First-principles data

Compound, Symmetry, Case, Functional, Remark, Result
gaseous SiH2Et, -, name: ethyldihydridosilicon, G0W0@ωB97X-D3(BJ)//ωB97X-D3(BJ), not checked against measurements, "IE of occupied level 7, numbered from the top with degenerate levels merged 13.4 eV; IE of occupied level 8, numbered from the top with degenerate levels merged 14.7 eV; IE of occupied level 9, numbered from the top with degenerate levels merged 15.7 eV; IE of occupied level 10, numbered from the top with degenerate levels merged 16.8 eV; IE of occupied level 11, numbered from the top with degenerate levels merged 17.4 eV; IE of occupied level 12, numbered from the top with degenerate levels merged 20.7 eV"
sapphire (aluminum oxide), -, "complex of an O-site vacancy and Y substituting for Al, defect charge +1, electron spin 1/2, point symmetry ~C1", DD-PBE0 on HSE06 geometries, -, N↑ − N↓ summed over all Al atoms 0.48 electrons; N↑ − N↓ summed over all O atoms 0.28 electrons; N↑ − N↓ summed over all Y atoms 0.24 electrons
low-density a-InGaZnO4 (ρ = 5.53 g/cm³), -, "Zn atom (bonded to 4 O; 3.98 Å from the defect) (the higher in coupling of 2 such) at an O vacancy holding one H (charge -1; as H on metal; the missing O was bonded to 1 Ga and 2 Zn; nearest metals Zn at 1.2 Å, Zn at 1.8 Å, Ga at 1.9 Å, Zn at 3.3 Å and Ga at 3.8 Å)", r2SCAN meta-GGA, "such values missed their lab check; a learned potential made the glass; it may ionize in a larger cell; metals trap two of the electrons, and in HSE06 such forms are almost never as stable as charge +1", ⁶⁷Zn quadrupole coupling C_Q (eQV_zz/h) 25.9 MHz; asymmetry ηQ of the quadrupole coupling tensor 0.49
ferroelectric orthorhombic hafnia, -, "complex of Sr substituting for Hf and Sr substituting for Hf, charge -1, spin 1/2, about C1 symmetry, nucleus: Sr with 8 O at 2.33 to 2.96 Å, part of the defect, 2.33 Å from the atom with the most spin", DD-PBE0 on HSE06 geometries, the electron may be partly the host's own, CQ(⁸⁷Sr) -84.1 MHz; N↑ − N↓ in the atom's Voronoi cell 0.023 electrons
α-cristobalite SiO2(101) with 4.9 single silanols per nm², -, "band of the Si-O stretch of O bonded to Hf and Si (mixed with the Hf-O stretch of O bonded to Hf and Si; one mode per cell) at the reacting site before the step O-HfCl3* + glycol → O-HfCl2(OCH2CH2OH)* + HCl (earlier: HfCl4 binds at O-H and loses Cl as HCl), 1.6 nm² cell", rev-vdW-DF2, such values missed their lab check in r2SCAN+rVV10, band position (harmonic approximation) 999 1/cm
Ni (nickel), "Fm-3m, No. 225", "vacancy-trapped sulfur, ferromagnetic, S coordinated by 12 Ni, including the vacancy formation energy, referenced to H2S with H2 released", r2SCAN on rescaled RPBE geometries, not checked against measurements; this functional tends to overestimate metals' moments, solution energy without ZPE correction 0.82 eV; E_sol incl. RPBE ZPE 0.70 eV
bare (101) surface of anatase TiO2, -, "surface Ti atom (bonded to 5 O, and to S of the adsorbate; 0.7 Å below the adsorbate-free surface's top heavy atom) beside intact adsorbed H2S, surface coverage 0.86 nm⁻²", r2SCAN on r2SCAN+rVV10 geometries, -, Q_Bader of Ti (ground state) 2.27 e; q_Bader(Ti) with the core hole (hole charge included) 2.06 e
"amorphous mixed oxide of indium, gallium and zinc in the atomic proportions 3:2:1", -, "Ga atom (bonded to 6 O; 3.65 Å from the defect) at an O vacancy holding one H (charge +1; as H on metal; the missing O was bonded to 1 In, 2 Ga and 1 Zn; nearest metals Ga at 1.9 Å, In at 2.4 Å, Zn at 2.5 Å, Ga at 2.6 Å and Ga at 3.5 Å)", r2SCAN meta-GGA, "not checked against measurements; a learned potential made the glass; without the cell's charged background, about 0.2 eV higher per unit of positive charge; with the core hole its sign may differ", initial-state Ga 1s core-level binding energy shift relative to the Ga average in the defect-free film -0.14 eV; defect-induced initial-state shift in the Ga 1s binding energy of the same atom -0.02 eV
"amorphous mixed oxide of indium, gallium and zinc in the atomic proportions 10:1:1", -, "O atom (bonded to 3 In; 2.61 Å from the defect) at an O vacancy (charge 0; the missing O was bonded to 4 In; nearest metals In at 1.5 Å, In at 1.9 Å, In at 2.4 Å, In at 2.6 Å and In at 3.7 Å)", r2SCAN meta-GGA, not checked against measurements; a learned potential made the glass; includes a lasting rearrangement of the glass; with the core hole its sign may differ, initial-state O 1s core-level binding energy shift relative to the O average in the defect-free film 0.30 eV; defect-induced initial-state shift in the O 1s binding energy of the same atom 0.42 eV
gaseous SiH2(NMe3), -, name: dihydrido(trimethylamine)silicon, binary-encounter-Bethe (BEB) theory on G0W0 levels//ωB97X-D3(BJ), not checked against measurements, electron-impact ionisation rate coefficient for Maxwellian electrons at kT = 2 eV 1.3e-15 m³/s; electron-impact ionisation rate coefficient for Maxwellian electrons at kT = 3 eV 6.9e-15 m³/s; electron-impact ionisation rate coefficient for Maxwellian electrons at kT = 5 eV 3.2e-14 m³/s; electron-impact ionisation rate coefficient for Maxwellian electrons at kT = 10 eV 1.4e-13 m³/s
β-Si3N4(0001) with 6.0 NH2 and 6.0 NH per nm², -, "band of the antisymmetric deformation of CH3 bonded to C (mixed with the bend of CH bonded to two C and Ru; 3 modes per cell) at the reacting site after the step N-H* + Ru(EtCp)(dmpd) → N-Ru(EtCp)* + Hdmpd (dmpd = 2,4-dimethylpentadienyl), 1.5 nm² cell", DFT (PBEsol), "not checked against measurements; the product may have lower forms; rough, from few k-points", IR band intensity per simulation cell (sum over both field directions parallel to the surface) 18 km/mol
reaction Co(CO)3(NO)* → Co(CO)2(NO)* + CO* on Al/Co-terminated CoAl(110) precovered with 4.4 CH3 per nm², -, lateral cell area: 0.91 nm², rev-vdW-DF2, "this method missed its lab check on clean surfaces' barriers; the layer rearranges into a higher form than its reference, and a lower one may exist; the saddle has no imaginary mode on a rigid slab; further bonds break past the saddle", energy barrier for the surface reaction from the adsorbed initial state 0.02 eV
Sn atom occupying an Ni site in amorphous Ni50Zr50, -, arithmetic mean over sites, RPBE on r2SCAN geometries, not checked against measurements; a learned potential made the glass; only 2 sites gave a value, energy of substitution with Sn and Ni chemical potentials taken from the bulk elements 0.52 eV
elementary step Al(CH3)2Cl2* + RuCl3* → Ru(CH3)Cl3* + Al(CH3)Cl2* on Al/Ru-terminated RuAl(110), -, -, rev-vdW-DF2, this method puts whole depositions too far uphill; a bond is so stretched that an adsorbate may be little more than its pieces, reaction energy for separately adsorbed reactants and products -0.93 eV
amorphous TeO2 network, -, "reaction Te-O + H2O → Te-OH + H-O of one molecule with one Te-O bond, one bond chosen as representative, 2.02 Å long, coordination 4 O at the attacked Te and 2 Te at the leaving O, angle at that O 119°", PBE0-D3(BJ) on r2SCAN+rVV10 geometries, not checked against measurements; a learned potential made the glass, pre-reaction complex (PRC) formation energy from the free gas molecule and the empty glass host 0.05 eV
rock-salt zirconium mononitride, "Fm-3m, No. 225", Pt substituting for Zr, DFT (PBEsol), not checked against measurements, "ΔEf at a hydrostatic volume change ΔV/V0 = -1.5% 103 meV; ΔEf at a hydrostatic volume change ΔV/V0 = +1.5% -109 meV; E_f(ε) − E_f(0) for biaxial strain ε = -2% in the (001) plane, most favorable orientation 81 meV; E_f(ε) − E_f(0) for biaxial strain ε = +2% in the (001) plane, most favorable orientation -346 meV; formation energy at -1% strain under [100] uniaxial stress relative to the unstrained crystal, energetically most favourable orientation 15 meV; formation energy at +1% strain under [100] uniaxial stress relative to the unstrained crystal, energetically most favourable orientation -75 meV"